Relaxed structures from a DFT study of Cu on In's site at the In core of the perfect 60° dislocation in InP (F-43m)

They can include metastable forms and reference structures, such as a clean host or a free molecule. Learned potentials proposed many of the starting structures, and made any amorphous part.

The defect in the dipole's cell (CuIn287P288, net moment 0.2 μB), relaxed in r2SCAN:
576
Lattice="19.6787 -20.5315 -0.9592 23.5939 20.5315 0.4259 0 0 16.707" pbc="T T T"
P 23.907 -3.901 -0.081
In 19.057 -2.986 -0.084
In 26.318 -3.031 -0.068
P 16.707 -3.882 0.033
P 21.682 -7.488 0.073
P 29.083 -7.197 0.125
In 24.034 -6.496 0.056
P 31.57 -3.574 0.088
P 21.515 -17.524 0.221
In 23.97 -16.636 0.207
P 24.135 -14.078 0.233
In 26.576 -13.249 0.226
P 26.631 -10.67 0.174
Cu 21.786 -9.813 0.194
In 29.059 -9.812 0.207
In 16.92 -6.425 0.207
In 31.507 -6.233 0.185
P 11.419 -0.634 0.229
In 16.827 -16.646 0.282
In 19.393 -13.125 0.294
P 19.596 -10.571 0.314
P 16.998 -14.09 0.354
In 14.642 -9.85 0.407
P 14.556 -7.319 0.412
In 12.063 -3.086 0.449
In 34.198 -2.893 0.41
P 12.256 -10.711 0.545
In 9.83 -6.618 0.648
P 42.136 -0.46 0.592
In 37.475 0.447 0.622
P 35.002 -0.415 0.7
P 7.412 -7.331 0.773
P 9.802 -4.129 0.808
P 38.019 2.968 0.779
In 5.355 -2.927 0.938
In 33.453 4.066 0.948
In 35.868 7.305 0.899
P 33.448 6.572 1.01
P 6.035 -0.441 1.144
In 1.314 0.479 1.112
P 31.094 3.182 1.076
In 31.022 10.684 1.114
In 8.565 0.393 1.17
P 9.21 2.902 1.194
P 11.771 6.254 1.25
In 28.662 7.349 1.181
P 28.623 9.875 1.213
In 11.791 3.61 1.275
P 26.313 6.415 1.306
In 14.185 7.207 1.314
P 14.205 9.823 1.251
P 21.487 9.809 1.342
In 16.641 10.669 1.322
In 23.884 10.691 1.31
P 23.951 13.249 1.35
P 16.724 13.255 1.326
In 26.344 14.154 1.303
P 16.855 2.949 1.436
In 26.447 3.868 1.359
P 19.115 6.384 1.378
In 21.519 7.246 1.368
In 19.169 14.093 1.369
P 19.4 16.657 1.439
P 26.543 16.704 1.401
In 21.857 17.552 1.444
P 14.917 -0.555 1.462
P 24.106 2.946 1.466
In 19.263 3.817 1.467
In 17.265 0.398 1.621
P 22.156 -0.483 1.712
P 29.317 -0.428 1.71
In 24.52 0.408 1.704
P 20.28 -3.898 2.008
In 22.655 -3.018 1.979
In 31.42 0.85 2.018
P 22.863 -10.635 2.089
In 20.515 -6.48 2.112
P 27.665 -3.823 2.056
In 15.501 -3.005 2.101
In 30.106 -2.909 2.11
In 25.305 -9.86 2.219
P 25.345 -7.273 2.157
In 27.764 -6.407 2.188
In 20.354 -16.64 2.311
In 22.941 -13.171 2.313
P 30.27 -10.728 2.307
In 18.222 -9.839 2.317
P 18.109 -7.282 2.296
P 32.725 -7.167 2.297
P 17.937 -17.564 2.359
P 20.534 -14.091 2.356
In 15.817 -13.228 2.441
P 15.824 -10.692 2.483
In 13.369 -6.483 2.513
In 35.196 -6.392 2.451
P 13.219 -3.961 2.52
P 35.387 -3.812 2.505
In 11.06 -9.911 2.649
In 37.905 -2.991 2.571
P 11.019 -7.402 2.719
P 38.561 -0.483 2.704
In 41.012 0.441 2.684
In 34.046 0.681 2.829
In 6.286 -6.44 2.88
In 8.773 -3.174 2.924
In 36.955 3.923 2.877
P 6.371 -3.905 3.009
P 34.561 3.162 3.014
P 37.022 6.449 2.972
In 32.264 7.375 3.115
P 2.442 -0.422 3.196
In 4.911 0.475 3.228
In 29.919 4.046 3.177
P 32.226 9.888 3.187
P 9.517 -0.732 3.288
P 5.473 3.001 3.253
In 7.984 3.803 3.278
P 8.101 6.383 3.279
P 29.872 6.555 3.256
In 10.562 7.185 3.325
In 12.995 10.739 3.324
In 27.448 10.725 3.314
In 13.558 0.263 3.427
P 13.135 2.841 3.386
P 15.451 6.366 3.419
In 25.115 7.276 3.398
P 17.861 9.807 3.416
P 25.07 9.827 3.392
In 20.281 10.664 3.431
P 27.482 13.264 3.379
In 22.779 14.115 3.446
P 27.648 3.006 3.453
In 15.553 3.779 3.494
In 22.895 3.831 3.542
P 22.736 6.388 3.459
In 17.873 7.23 3.457
P 20.363 13.231 3.454
P 23.008 16.672 3.524
In 25.428 17.596 3.5
P 20.515 2.955 3.574
P 18.542 -0.478 3.746
P 25.757 -0.48 3.827
In 20.914 0.409 3.765
In 28.074 0.491 3.761
P 23.925 -3.864 4.097
In 19.059 -3.006 4.076
In 26.334 -3.005 4.108
In 24.104 -6.433 4.235
P 16.706 -3.885 4.209
P 26.602 -10.67 4.325
In 21.793 -9.856 4.275
P 21.703 -7.283 4.259
P 29.075 -7.198 4.296
P 31.567 -3.576 4.262
P 21.511 -17.526 4.394
In 23.967 -16.641 4.38
P 24.13 -14.079 4.397
In 26.573 -13.252 4.4
In 19.351 -13.232 4.443
P 19.377 -10.681 4.44
In 29.043 -9.812 4.37
In 16.915 -6.426 4.377
In 31.502 -6.235 4.359
P 11.416 -0.631 4.409
In 16.809 -16.674 4.456
P 16.953 -14.123 4.524
In 14.64 -9.849 4.581
P 14.554 -7.318 4.59
In 12.061 -3.085 4.629
In 34.195 -2.896 4.585
P 12.256 -10.71 4.722
In 9.831 -6.618 4.826
P 42.135 -0.461 4.766
In 37.467 0.438 4.8
P 34.994 -0.418 4.876
P 7.413 -7.329 4.951
P 9.801 -4.129 4.985
P 38.003 2.957 4.955
In 5.354 -2.927 5.116
In 33.454 4.066 5.124
In 35.868 7.305 5.075
P 33.448 6.572 5.186
P 6.033 -0.441 5.323
In 8.565 0.39 5.347
In 1.313 0.476 5.288
P 31.095 3.185 5.253
In 31.023 10.685 5.292
P 9.209 2.9 5.371
P 11.771 6.254 5.427
In 28.664 7.352 5.358
P 14.205 9.822 5.427
P 28.624 9.878 5.391
In 11.791 3.609 5.452
In 26.449 3.874 5.536
P 26.315 6.421 5.483
In 14.185 7.206 5.491
In 21.52 7.246 5.545
P 21.488 9.809 5.518
In 16.641 10.669 5.498
In 23.885 10.691 5.487
P 23.951 13.249 5.527
P 16.723 13.254 5.502
In 19.169 14.093 5.545
In 26.345 14.154 5.48
P 14.917 -0.557 5.638
P 16.857 2.946 5.612
P 24.108 2.954 5.643
In 19.263 3.817 5.643
P 19.116 6.384 5.554
P 19.399 16.656 5.615
P 26.543 16.704 5.578
In 21.857 17.551 5.62
In 17.266 0.392 5.792
P 22.16 -0.472 5.889
P 29.321 -0.423 5.887
In 24.524 0.418 5.881
P 20.28 -3.865 6.195
P 27.673 -3.81 6.234
In 22.662 -3.003 6.159
In 31.421 0.856 6.2
P 25.366 -7.251 6.346
In 20.497 -6.423 6.346
In 15.501 -3.006 6.279
In 30.113 -2.902 6.288
P 22.975 -10.661 6.432
In 25.399 -9.829 6.425
In 27.786 -6.391 6.37
P 17.935 -17.568 6.535
In 20.355 -16.65 6.489
P 20.523 -14.096 6.532
In 22.942 -13.223 6.49
P 30.261 -10.725 6.475
In 18.203 -9.827 6.535
P 18.112 -7.279 6.47
P 32.723 -7.166 6.472
In 15.814 -13.233 6.623
In 35.195 -6.393 6.626
P 15.816 -10.696 6.663
In 13.368 -6.482 6.691
P 13.22 -3.961 6.697
P 35.387 -3.812 6.681
In 37.905 -2.993 6.748
In 11.062 -9.91 6.828
P 11.019 -7.402 6.897
P 38.561 -0.486 6.88
In 41.013 0.437 6.862
In 34.046 0.681 7.008
In 6.287 -6.438 7.058
In 8.773 -3.172 7.101
In 36.953 3.922 7.056
P 6.372 -3.903 7.188
P 34.56 3.163 7.192
P 37.018 6.448 7.15
In 32.266 7.375 7.291
P 2.44 -0.421 7.374
In 4.908 0.476 7.406
P 5.47 3.004 7.43
In 29.92 4.049 7.354
P 29.874 6.558 7.433
P 32.228 9.888 7.365
P 9.519 -0.731 7.467
In 7.982 3.802 7.454
P 8.099 6.385 7.453
In 10.562 7.187 7.501
In 12.99 10.74 7.496
In 27.45 10.728 7.493
In 13.556 0.26 7.603
P 13.135 2.84 7.562
P 27.649 3.01 7.63
P 15.451 6.365 7.595
P 22.738 6.393 7.636
In 17.873 7.23 7.633
In 25.116 7.279 7.575
P 17.861 9.807 7.592
P 25.072 9.83 7.57
In 20.281 10.664 7.607
P 20.363 13.231 7.63
P 27.482 13.266 7.557
In 22.779 14.115 7.623
In 15.553 3.777 7.669
In 22.897 3.836 7.719
P 23.007 16.672 7.702
In 25.428 17.596 7.678
P 20.517 2.962 7.751
P 18.541 -0.465 7.926
In 20.915 0.417 7.943
In 28.076 0.495 7.938
P 25.759 -0.475 8.004
P 23.93 -3.853 8.277
In 19.055 -2.985 8.265
In 26.34 -2.997 8.287
In 24.117 -6.418 8.426
P 16.709 -3.884 8.385
P 31.572 -3.572 8.44
P 26.634 -10.669 8.528
In 21.787 -9.82 8.547
P 21.711 -7.259 8.457
P 29.085 -7.193 8.478
In 31.511 -6.231 8.538
P 21.512 -17.526 8.575
In 16.811 -16.675 8.633
In 23.969 -16.645 8.564
P 24.132 -14.08 8.586
In 26.579 -13.254 8.579
In 19.353 -13.236 8.63
P 19.385 -10.681 8.628
In 29.069 -9.808 8.557
In 16.917 -6.423 8.559
P 11.419 -0.631 8.591
P 16.955 -14.123 8.703
In 14.641 -9.85 8.767
P 14.558 -7.32 8.767
In 12.063 -3.083 8.806
In 34.198 -2.894 8.763
P 12.257 -10.71 8.902
P 42.135 -0.462 8.945
In 9.832 -6.617 9.004
In 37.47 0.438 8.976
P 7.415 -7.33 9.128
P 34.998 -0.417 9.054
P 38.004 2.958 9.132
P 9.803 -4.128 9.162
In 5.354 -2.923 9.294
In 33.455 4.068 9.303
In 35.868 7.305 9.255
P 31.095 3.187 9.43
P 33.449 6.574 9.365
P 6.029 -0.435 9.504
In 8.56 0.392 9.521
In 1.313 0.476 9.467
P 9.206 2.902 9.549
In 28.666 7.354 9.536
In 31.029 10.685 9.471
In 11.79 3.609 9.627
P 11.769 6.254 9.602
P 14.202 9.823 9.6
P 28.628 9.879 9.569
In 26.451 3.876 9.713
P 19.116 6.386 9.731
P 26.317 6.423 9.66
In 14.184 7.207 9.666
In 21.52 7.248 9.722
P 21.487 9.811 9.695
In 16.639 10.669 9.673
In 23.885 10.693 9.664
P 16.723 13.254 9.678
P 23.951 13.251 9.704
In 19.169 14.092 9.722
In 26.344 14.157 9.658
P 14.919 -0.557 9.814
P 16.857 2.95 9.789
P 24.11 2.957 9.82
In 19.263 3.82 9.82
P 19.399 16.655 9.792
P 26.543 16.707 9.757
In 21.857 17.55 9.798
In 17.263 0.398 9.973
P 22.161 -0.467 10.066
P 29.322 -0.421 10.064
In 24.525 0.422 10.058
In 22.663 -2.996 10.342
P 20.279 -3.855 10.377
P 27.677 -3.807 10.412
In 31.423 0.858 10.375
P 25.371 -7.246 10.53
In 15.503 -3.005 10.456
In 30.116 -2.9 10.466
In 25.408 -9.824 10.616
P 18.116 -7.276 10.65
In 20.499 -6.41 10.551
In 27.791 -6.388 10.55
P 17.937 -17.565 10.714
In 20.356 -16.644 10.67
P 20.526 -14.09 10.717
In 22.945 -13.214 10.682
P 22.984 -10.652 10.664
P 30.271 -10.724 10.661
In 18.219 -9.822 10.737
P 32.727 -7.165 10.651
In 15.82 -13.232 10.806
P 15.829 -10.694 10.844
In 35.198 -6.391 10.804
In 13.372 -6.484 10.869
P 13.222 -3.963 10.872
P 35.389 -3.811 10.859
In 37.906 -2.991 10.926
In 11.072 -9.91 11.012
In 41.014 0.44 11.04
P 11.022 -7.402 11.075
P 38.562 -0.484 11.058
In 6.287 -6.439 11.233
In 34.048 0.683 11.184
In 36.956 3.924 11.235
In 8.775 -3.17 11.276
P 37.024 6.45 11.329
P 6.374 -3.903 11.362
P 34.562 3.164 11.369
In 29.922 4.05 11.532
In 32.269 7.376 11.47
P 32.235 9.889 11.544
P 9.525 -0.729 11.642
P 2.438 -0.417 11.556
In 4.906 0.483 11.589
P 5.465 3.014 11.62
In 7.981 3.804 11.633
P 8.099 6.385 11.634
P 29.876 6.559 11.611
P 13.136 2.841 11.737
In 10.563 7.187 11.679
P 25.071 9.829 11.746
In 12.998 10.741 11.676
In 27.449 10.727 11.668
P 27.482 13.265 11.733
In 13.559 0.262 11.78
P 27.65 3.01 11.807
In 15.553 3.78 11.845
P 15.451 6.368 11.771
P 22.737 6.392 11.813
In 17.873 7.231 11.81
In 25.116 7.278 11.752
P 17.86 9.809 11.768
In 20.28 10.665 11.784
P 20.362 13.232 11.808
In 22.778 14.116 11.8
P 20.516 2.962 11.927
In 22.896 3.835 11.896
P 23.007 16.674 11.88
In 25.427 17.6 11.857
P 18.54 -0.464 12.104
In 20.914 0.417 12.12
In 28.078 0.496 12.115
P 25.76 -0.474 12.18
In 19.055 -2.985 12.45
P 23.93 -3.852 12.454
In 26.339 -2.997 12.465
P 21.709 -7.257 12.648
In 24.113 -6.419 12.612
P 16.709 -3.882 12.562
P 31.572 -3.572 12.619
P 26.636 -10.667 12.715
In 29.067 -9.807 12.739
P 29.087 -7.192 12.657
In 16.922 -6.421 12.742
In 31.511 -6.231 12.716
P 21.511 -17.513 12.76
In 16.815 -16.668 12.813
In 23.963 -16.619 12.753
P 24.122 -14.05 12.79
In 19.364 -13.22 12.822
In 26.575 -13.248 12.757
P 19.408 -10.668 12.826
In 21.829 -9.82 12.821
P 11.422 -0.631 12.765
P 16.965 -14.117 12.884
P 14.561 -7.319 12.945
In 34.198 -2.893 12.94
In 14.668 -9.848 12.957
In 12.065 -3.084 12.979
P 12.276 -10.708 13.084
P 42.135 -0.457 13.125
In 9.83 -6.615 13.179
P 34.998 -0.415 13.231
In 37.471 0.441 13.154
P 7.413 -7.33 13.303
P 9.804 -4.126 13.338
P 38.009 2.96 13.31
In 35.875 7.307 13.434
In 5.356 -2.926 13.468
In 33.457 4.068 13.48
P 33.454 6.575 13.543
In 1.312 0.485 13.648
P 31.097 3.186 13.607
In 31.023 10.685 13.645
P 6.035 -0.441 13.676
In 8.564 0.393 13.697
P 9.209 2.902 13.724
In 28.663 7.351 13.712
P 28.624 9.876 13.744
In 11.792 3.609 13.803
P 11.771 6.254 13.779
P 26.314 6.418 13.837
In 14.185 7.207 13.844
P 14.206 9.824 13.78
In 23.884 10.692 13.84
In 26.344 14.155 13.833
In 26.449 3.871 13.89
P 19.115 6.386 13.908
In 21.519 7.247 13.899
P 21.486 9.81 13.872
In 16.641 10.67 13.851
P 23.951 13.25 13.88
P 16.724 13.255 13.856
In 19.17 14.094 13.899
P 26.544 16.705 13.932
P 14.919 -0.556 13.992
P 16.855 2.951 13.966
P 24.107 2.952 13.997
In 19.263 3.819 13.997
P 19.4 16.657 13.97
In 21.857 17.554 13.976
P 22.157 -0.473 14.242
P 29.322 -0.423 14.241
In 17.264 0.4 14.151
In 24.522 0.415 14.235
In 22.658 -3.005 14.521
P 20.277 -3.865 14.556
P 27.673 -3.812 14.588
In 15.504 -3.005 14.633
In 30.113 -2.903 14.644
In 31.422 0.857 14.558
P 25.37 -7.258 14.704
In 27.783 -6.394 14.727
P 30.273 -10.726 14.84
In 25.357 -9.843 14.788
P 18.12 -7.272 14.827
P 32.727 -7.165 14.829
In 20.521 -6.424 14.769
P 17.944 -17.555 14.893
In 20.36 -16.617 14.855
P 20.541 -14.06 14.909
In 22.943 -13.115 14.887
In 15.831 -13.222 14.989
P 15.868 -10.684 15.035
P 22.925 -10.555 15.011
In 18.283 -9.818 14.969
In 13.37 -6.483 15.045
In 35.197 -6.391 14.982
P 13.221 -3.962 15.047
P 35.389 -3.811 15.036
In 37.906 -2.989 15.103
In 11.061 -9.911 15.18
P 11.019 -7.402 15.249
P 38.564 -0.481 15.235
In 41.016 0.448 15.219
In 6.286 -6.44 15.409
In 34.05 0.684 15.362
In 36.961 3.927 15.412
P 6.373 -3.905 15.539
In 8.774 -3.172 15.453
P 34.566 3.166 15.546
P 37.033 6.454 15.507
In 32.263 7.372 15.645
P 2.442 -0.421 15.729
In 29.915 4.041 15.708
P 32.226 9.886 15.717
P 9.521 -0.731 15.818
In 4.91 0.477 15.759
P 5.474 3.003 15.786
In 7.984 3.805 15.808
P 8.101 6.385 15.808
P 29.871 6.551 15.787
In 27.447 10.726 15.845
P 13.135 2.841 15.915
P 15.451 6.367 15.949
In 10.563 7.187 15.855
In 25.114 7.276 15.929
P 17.861 9.808 15.946
P 25.069 9.828 15.922
In 12.998 10.74 15.854
P 27.482 13.264 15.909
In 13.562 0.264 15.957
P 27.644 2.996 15.984
In 15.553 3.78 16.023
P 22.736 6.389 15.99
In 17.873 7.231 15.987
In 20.281 10.664 15.961
P 20.363 13.231 15.985
In 22.779 14.115 15.976
In 25.429 17.597 16.031
P 20.515 2.959 16.104
In 22.895 3.832 16.073
P 23.008 16.673 16.056
P 18.539 -0.465 16.281
In 20.915 0.413 16.297
In 28.065 0.477 16.291
P 25.747 -0.499 16.356
